Computed values

With AM05, we obtain for Sb substituting for Al in Ti4AlN3 (P63/mmc) (25% Sb) a calculated HOMO-LUMO energy gap ΔEHL of 0.000 eV. With r2SCAN+D3(BJ), we obtain for a neutral vacant Zn site in NV2Zn (R-3m) (vs. pure elements, 28 atoms/cell) a ΔEf of 2.2 eV. With vdW-DF-cx, we obtain for Ge on the As site (next to 4 Al) in Al3As2GaN2 (P3m1) (sublattice concentration 1/8) an average DOS within approximately ±0.4 eV of the Fermi level of 0.142 states/eV per atom. Calculations on a neutral vacant O site (site 1 of 6) in Hf3O8Zr (Amm2) (vs. pure elements, 24 atoms/cell) with DFT (r2SCAN) yield a ΔEf of 6.5 eV. With DFT-PBEsol, we obtain for the (001) surface of FeCoNi (Pnma) (3.7 Å film) a vacuum work function of 4.2 eV. With rVV10, we obtain for a free-standing 2D crystal of IrS4Sn (C2/m) (2-layer slab) a calculated VBM–CBM gap of 0.0 eV. Calculations on AlF6Lu (Fm-3m) with DFT (r2SCAN) (remark: doubtful) yield a directionally averaged hole effective mass (harmonic mean) of 6.939 m_e. Calculations on Pt on the W site in As2W (C2/m) (dopant: Pt, 16.7%) with hybrid DFT (HSE06) yield an average DOS within approximately ±0.4 eV of the Fermi level of 0.277 states/eV per atom. With HISS, we obtain for Cr3Si-type Nb3Rh an average DOS within approximately ±0.4 eV of the Fermi level of 0.487 states/eV per atom. With MVS, we obtain for a (100)-oriented film of IrSn4 (approximately 13 Å thick, with Pb on the outermost Sn sites) a vacuum work function of 4.0 eV. With DFT-PBEsol, we obtain for a neutral vacant Ti site (12-fold site) in AlB4Ti3 (Pmmm) (32-atom host supercell) an average DOS within approximately ±0.4 eV of the Fermi level of 0.388 states/eV per atom. Calculations on Bi2SSe2 (R3m) with r2SCAN+rVV10 yield a mean atomic volume of 28 Å³/atom. Calculations on a MoNb3W2(110) slab (P4mm) (film thickness 4.5 Å) with DFT (r2SCAN) yield an E_surf of 2.8 J/m². With hybrid DFT (HSE06), we obtain for Na2O2Sr (P-3m1) a calculated largest gap near EF of 4.265 eV and a calculated HOMO-LUMO energy gap ΔEHL of 4.265 eV. Calculations on a Cu2NiTi(001) slab (P4/nmm) (film thickness 10.4 Å) with PET-OMat-S (machine-learned potential) yield an E_surf of 2.0 J/m². With DFT (r2SCAN), we obtain for neutral antisite Ru on the Sc sublattice (next to 4 Pt and 4 Ru) in PtRu2Sc3 (P-3m1) (36-atom host supercell) an average nearest-neighbor outward relaxation at the defect site of -0.038 Å and a largest atomic shift in the host crystal of 0.097 Å. Calculations on a NaNiO2(010) slab (Pmmn) (film thickness 6.8 Å) with DFT-PBEsol yield a magnetic moment per atom of 0.1 μ_B/atom. With MACE-MPA-0 (machine-learned potential), we obtain for BaO6SrTaZr (F-43m) a Debye characteristic temperature from elastic data of 329.7 K. With DFT (LDA), we obtain for AsCa2H (P4/nmm) (remark: doubtful: it includes the strain energy of another functional's geometry) a formation energy per atom of -1.0 eV atom⁻¹. With hybrid DFT (HSE06), we obtain for a neutral N interstitial defect in Ta8W (I4/mmm) (W-rich limit, 27-atom supercell) (remark: doubtful: it includes the strain energy of another functional's geometry) a ΔEf of -3.1 eV. Calculations on a neutral vacant P site (site 1 of 5) in BGa4P5 (R3m) (40-atom host supercell) with DFT-PBEsol (remark: doubtful: the moment doesn't fit the electron count, so bands are partly filled on this k-mesh) yield a net spin magnetic moment per cell of 0.778 μ_B and a maximum local spin moment of 0.139 μ_B. Calculations on Ag on the Sr site in Ga2SrTe4 (Cccm) (sublattice concentration 1/4) with SevenNet-l3i5 (machine-learned potential) yield an energy of substitution of 3.6 eV. With DFT (r2SCAN), we obtain for Cr on the Ti site in L12 Pt3Ti (Pm-3m) (sublattice concentration 1/8) (remark: doubtful) an energy of substitution of 1.9 eV. Calculations on BaCaPb (P4/nmm) with r2SCAN+rVV10 yield a calculated lowest direct band-gap energy E_dir of 0.402 eV. Calculations on neutral antisite Si on the Ga sublattice (4-fold site) in Ba5Ga5Si (P-6m2) (vs. pure elements, 33 atoms/cell) with r2SCAN+SOC (remark: doubtful: it includes the strain energy of another functional's geometry) yield a ΔEf of 0.3 eV. With vdW-DF-cx, we obtain for a Ga2GeSe(110) slab (I-42d) (film thickness 8.1 Å) a VBM depth below vacuum of 4.8 eV. With hybrid DFT (HSE06), we obtain for Ni5V (Cmmm) (remark: doubtful: it includes the strain energy of another functional's geometry) a formation energy per atom of 0.0 eV atom⁻¹. Calculations on a NiRh(100) slab (I41/amd) (film thickness 3.6 Å) with PET-OMat-S (machine-learned potential) yield an E_surf of 2.3 J/m². Calculations on an AlInTi2(110) slab (P4/mmm) (film thickness 8.1 Å) with v2-sregTM yield a calculated VBM–CBM gap of 0.0 eV. With vdW-DF-cx, we obtain for a neutral Ge-on-V antisite in SrGeV2O8 (P-3) (36-atom cell, from the pure elements) (remark: doubtful: it includes the strain energy of another functional's geometry) a ΔEf of 5.8 eV. Calculations on a Hf3Ni2Zn9(010) slab (Immm) (film thickness 9.1 Å) with mBEEF yield a vacuum work function of 4.5 eV. Calculations on a neutral Cd vacancy (next to 4 Te) in Cd3Zn5S2Te6 (Cm) (32-atom cell, from the pure elements) with r2SCAN+D3(BJ) (remark: doubtful) yield a ΔEf of 2.1 eV.